First-principles data

Within PBEsol, ZrHfO4 in I41/a is found to have a highest phonon frequency at q = 0 for the cell used in the calculation of 699.5 cm⁻¹.
Within PBE, In$_4$SbAs$_2$P in #111 is found to have a highest phonon frequency at q = 0 for the cell used in the calculation of 271.6 cm⁻¹ and an In$_4$As$_3$P–In$_4$Sb$_3$P mixing energy (P$\bar{4}$3m endmembers as reference) of 12.78 meV per atom.
InAlGa2PAs3 in Pm was studied in PBEsol, where its highest phonon frequency at q = 0 for the cell used in the calculation equals 402.7 cm⁻¹ and its InGa$_3$PAs$_3$–InAl$_3$PAs$_3$ mixing energy (Pm endmembers as reference) equals -3.087 meV per atom.
Within PET-OMat-S (machine-learned potential), Ti$_3$VO$_8$ in #8 is found to have a highest phonon frequency at q = 0 for the cell used in the calculation of 864.7 cm⁻¹ and a VO$_2$–TiO$_2$ mixing energy (C2/m endmembers as reference) of 8.701 meV per atom.
Within MACE-MPA-0 (machine-learned potential), ordered Sc$_{0.75}$Al$_{0.25}$N in #221 is found to have a highest phonon frequency at q = 0 for the cell used in the calculation of 515.1 cm⁻¹ and a ScN–AlN mixing energy (Fm$\bar{3}$m endmembers as reference) of 120.8 meV per atom.
Sc$_2$AlBP$_4$ in #8 was studied in PBEsol, where its highest phonon frequency at q = 0 for the cell used in the calculation equals 561.6 cm⁻¹.
MgZn$_4$S$_2$O$_3$ in #8 was studied in r2SCAN, where its highest phonon frequency at q = 0 for the cell used in the calculation equals 547.7 cm⁻¹ and its MgZn$_4$O$_5$–MgZn$_4$S$_5$ mixing energy (Imm2 endmembers as reference) equals 57.05 meV per atom.
Within PBEsol, CaMg$_3$F$_8$ in #221 is found to have a highest phonon frequency at q = 0 for the cell used in the calculation of 473.2 cm⁻¹.